DFT results

With rVV10, we obtain for tetragonal Mg2Pt5Cu (I4/mmm) a near-Fermi-level density of states (DOS, window half-width ≈ 0.2 eV) of 0.639 states/eV per atom.